Computed values

BiSb3Te6 [Cm] / PBEsol+D3 (remark: doubtful: it includes the strain energy of another functional's geometry) / ΔE$_{f}$: -0.16 eV per atom
ordered Zn$_{0.75}$Cd$_{0.25}$Cl$_{2}$ [R-3m, no. 166] / DFT-LDA / ΔE$_{f}$: -1.32 eV per atom
zirconium disulfide [P2$_{1}$/c, no. 14] / rev-vdW-DF2 (remark: doubtful: it includes the strain energy of another functional's geometry) / ΔE$_{f}$: -1.68 eV per atom [measured: ZrS2 (hexagonal, P-3m1): formation enthalpy -577.4 kJ/mol (298 K)]
gallium aluminum nitride GaAl$_{2}$N$_{3}$ [Cmc2$_{1}$, no. 36] / DFT (PBE) (remark: doubtful: it includes the strain energy of another functional's geometry) / ΔE$_{f}$: -1.02 eV per atom